Calculated properties

With PET-OMat-S+D3(BJ) (machine-learned potential), we obtain for a two-dimensional (2D) nanosheet of HfS6SnTi (No. 8) (1 layer) a ΔEf of -1.08 eV atom⁻¹.
Calculations on Ba6Ca5Mg4Sr (No. 12) with DFT (r2SCAN) yield a ΔEf of -0.01 eV atom⁻¹.